Computed values

With harmonic transition-state theory on rev-vdW-DF2, we obtain for the elementary step IrH(PF<sub>3</sub>)<sub>4</sub>* → Ir(PF<sub>3</sub>)<sub>4</sub>* + H* on PF<sub>3</sub>-covered Ir(111) with 1.9 preadsorbed PF<sub>3</sub> per nm² (in-plane cell area 1.61 nm²) (remark: this method missed its lab check on clean surfaces' barriers; an adsorbed state may be short-lived; only a state on top of the layer, and a chemisorbed one may have been missed; no saddle, as the path falls straight to the products; may be too fast, as any rise to the separated fragments isn't counted; further bonds break past the saddle) a log10 of the forward rate constant in s⁻¹ (200 °C) of 9.4, a log10 of the forward rate constant in s⁻¹ (300 °C) of 9.7 and a log10 of the forward rate constant in s⁻¹ (400 °C) of 9.9.
Calculations on the reaction Ru(acac)2(CO)2* → Ru(acac)2(CO)* + CO* on Ru(10-15) precovered with 5.9 CO per nm² (1.69 nm² cell, acac: acetylacetonate) with harmonic transition-state theory on r2SCAN+rVV10//rev-vdW-DF2 (remark: the same calculation in rev-vdW-DF2 missed its lab check on clean surfaces' barriers; may be too fast, as any rise to the separated fragments isn't counted) yield a log10 of the forward rate constant in s⁻¹ (200 °C) of 12.6, a log10 of the forward rate constant in s⁻¹ (300 °C) of 12.7 and a log10 of the forward rate constant in s⁻¹ (400 °C) of 12.7.
With harmonic transition-state theory on RPBE//rev-vdW-DF2, we obtain for the decomposition of H<sub>2</sub>O* into OH* and H* over Rh(111) with MeCp preadsorbed at 1.9 × 10¹⁴ cm⁻² (in-plane cell area 1.57 nm²) a log10 of the forward rate constant in s⁻¹ (200 °C) of 2.4, a log10 of the forward rate constant in s⁻¹ (300 °C) of 4.0, a log10 of the forward rate constant in s⁻¹ (400 °C) of 5.1, a log10 of the backward rate constant in s⁻¹ (300 °C, per site at unit coverages) of 8.2 and a log10 of the reaction probability per collision from the gas (300 °C, if the layer doesn't block it) of -9.4.